We ran r2SCAN with semicore states on a Ga atom (bonded to 5 O at 1.81 to 2.13 Å) in Ga-Zn-O in the amorphous phase (Ga:Zn at. ratio 5:1) (quenched structure 4, no defects) (remark: such values missed their lab check; a learned potential made the glass) and found that its gallium-71 quadrupolar coupling C_Q is 21.5 MHz.
When a Ga atom (bonded to 5 O; to 4 O without the defect; 3.71 Å from the defect) at an O vacancy holding two H (charge +2; as one H on metal and a hydroxyl; the missing O was bonded to 2 Ga and 1 Zn; nearest metals Ga at 1.8 Å, Ga at 1.9 Å, Zn at 2.6 Å, Ga at 2.9 Å and Ga at 3.7 Å) in amorphous InGaZnO_x (In/Ga/Zn molar ratio 1/4/1) is calculated with HSE06 on r2SCAN geometries (remark: such values missed their lab check; a learned potential made the glass), the gallium-71 quadrupolar coupling C_Q is 18.0 MHz.
When a Ga atom (bonded to 4 O; 2.75 Å from the defect) at interstitial H (charge +1; as a hydroxyl; nearest metals Zn at 2.3 Å, Zn at 2.4 Å, Zn at 2.5 Å, Ga at 2.8 Å and Zn at 2.8 Å) in amorphous In-Ga-Zn oxide (In:Ga:Zn = 1:3:6) is calculated with r2SCAN (remark: such values missed their lab check; a learned potential made the glass), the gallium-71 quadrupolar coupling C_Q is 20.5 MHz and the electric-field-gradient (EFG) asymmetry η is 0.73.
We ran r2SCAN on a Ga atom (bonded to 4 O; 3.60 Å from the defect) at an O vacancy (charge 0; the missing O was bonded to 3 Ga; nearest metals Ga at 1.6 Å, Ga at 1.8 Å, Ga at 2.1 Å, Ga at 3.1 Å and Ga at 3.3 Å) in Ga2O3 (amorphous) (remark: such values missed their lab check; a learned potential made the glass) and found that its gallium-71 quadrupolar coupling C_Q is 21.2 MHz and its electric-field-gradient (EFG) asymmetry η is 0.82.
When a Ga atom (bonded to 4 O at 1.84 to 1.86 Å) in Ga-Zn-O in the amorphous phase (Ga:Zn at. ratio 2:1) (quenched structure 5, no defects) is calculated with LAK on r2SCAN geometries (remark: such values missed their lab check; a learned potential made the glass; the sign means little, as η is near 1), the gallium-71 quadrupolar coupling C_Q is 13.0 MHz.
When a Ga atom (bonded to 4 O at 1.82 to 1.87 Å) (the higher in coupling of 2 such) in amorphous In-Ga-Zn oxide (In:Ga:Zn = 2:3:1) (defect-free, quenched sample 5) is calculated with r2SCAN with semicore states (remark: such values missed their lab check; a learned potential made the glass), the gallium-71 quadrupolar coupling C_Q is 8.2 MHz.
When a Ga atom (bonded to 4 O at 1.83 to 1.89 Å) in In-Ga-O in the amorphous phase (In:Ga at. ratio 1:1) (quenched structure 5, no defects) is calculated with LAK on r2SCAN geometries (remark: such values missed their lab check; a learned potential made the glass; the sign means little, as η is near 1), the gallium-71 quadrupolar coupling C_Q is -11.9 MHz.
We ran LAK on r2SCAN geometries on a Ga atom (bonded to 4 O; to 5 O without the defect; 2.15 Å from the defect) at an O vacancy (charge 0; the missing O was bonded to 2 In, 1 Ga and 1 Zn; nearest metals In at 1.7 Å, Zn at 1.9 Å, Ga at 2.1 Å, In at 2.7 Å and Zn at 3.7 Å) in amorphous InGaZnO_x (In/Ga/Zn molar ratio 2/1/3) (remark: such values missed their lab check; a learned potential made the glass) and found that its gallium-71 quadrupolar coupling C_Q is 24.6 MHz.